{"compound": "SrAl2S4", "space_group": "Fddd", "system": "temperature: 1200", "method": "PET-MAD", "max(αa, αb, αc) − min(αa, αb, αc) for 300–1200 K (MD, universal ML potential) [10⁻⁶/K]": 15.6}
{"compound": "CoLaGe", "space_group": "P4/nmm", "system": "temperature: 1200", "method": "PET-OMat", "max(αa, αb, αc) − min(αa, αb, αc) for 300–1200 K (MD, universal ML potential) [10⁻⁶/K]": 48.5}